- MgZrSe₂ (P6₃/mmc): SG4 (remark: doubtful) relative permittivity ε_r (electronic contribution, averaged over directions) 15.74, zero-frequency electronic refractive index (directional average) 3.967
- BeZnTeSe (Pmc2₁): PBEsol relative permittivity ε_r (electronic contribution, averaged over directions) 7.524, zero-frequency electronic refractive index (directional average) 2.743
- Cs2RbAg3As2 (R-3m): PBEsol relative permittivity ε_r (electronic contribution, averaged over directions) 7.309, zero-frequency electronic refractive index (directional average) 2.704
- AcOCl (P4/nmm): PBEsol relative permittivity ε_r (electronic contribution, averaged over directions) 4.171, zero-frequency electronic refractive index (directional average) 2.042, double refraction (n_e − n_o) -0.031
- Li₂TlAsSe₂S₂ (Fmm2): PBEsol (remark: doubtful) relative permittivity ε_r (electronic contribution, averaged over directions) 8.433, zero-frequency electronic refractive index (directional average) 2.904
- TiSiO₄ (F4̄3m): PBEsol relative permittivity ε_r (electronic contribution, averaged over directions) 2.598, zero-frequency electronic refractive index (directional average) 1.612, double refraction (n_e − n_o) 0.000
- K2Cd2STe2 (C2/m): PBEsol relative permittivity ε_r (electronic contribution, averaged over directions) 6.047, zero-frequency electronic refractive index (directional average) 2.459
- Sr₄ZnCdGe₄O₂S₁₂ (P4̄): PBEsol relative permittivity ε_r (electronic contribution, averaged over directions) 5.087, zero-frequency electronic refractive index (directional average) 2.256, double refraction (n_e − n_o) 0.115
- MgCdZn4S2Se4 (P1): PBEsol relative permittivity ε_r (electronic contribution, averaged over directions) 6.569, zero-frequency electronic refractive index (directional average) 2.563
- HgPb₂Br₄ (C2/m): SOGGA relative permittivity ε_r (electronic contribution, averaged over directions) 5.054, zero-frequency electronic refractive index (directional average) 2.248
- ThZrTiO6 (Cm): PBEsol relative permittivity ε_r (electronic contribution, averaged over directions) 5.002, zero-frequency electronic refractive index (directional average) 2.237
- Rb₂InGaAs₂O (Cm): PBEsol (remark: doubtful) relative permittivity ε_r (electronic contribution, averaged over directions) 8.145, zero-frequency electronic refractive index (directional average) 2.854